Calculated properties

In3P2Sb (space group Imm2)
functional: HISS
calculated band gap Eg: 0.91 eV

rhombohedral CoRu₃Nb₂ (space group R3̄m), constrained to the Nb₂Fe₃Co lattice
functional: HSE06
calculated band gap Eg: 0.00 eV

rhombohedral Ga₂In₃N₄As (space group R3m), uniaxial [0001] strain of +1.5%
functional: LDA
calculated band gap Eg: 0.00 eV

tetragonal Sr₃BaCl₄I₄ (space group I4mm), constrained to the BaSr₃Cl₄Br₄ lattice
functional: DD-r2SCANH
calculated band gap Eg: 4.61 eV

tetragonal AlWNbTi (space group P4mm), at 2.5 gigapascals
functional: HISS+SOC
calculated band gap Eg: 0.00 eV

trigonal Y₂Cu₂GeSn (space group P3m1)
functional: HSE06
calculated band gap Eg: 0.00 eV

tetragonal Ru₂WSi (space group P4/mmm)
functional: SCAN+rVV10
calculated band gap Eg: 0.00 eV

monoclinic Bi₃Y₃La₃Te₂Se (space group Cm), at 4 gigapascals
functional: HISS
calculated band gap Eg: 0.00 eV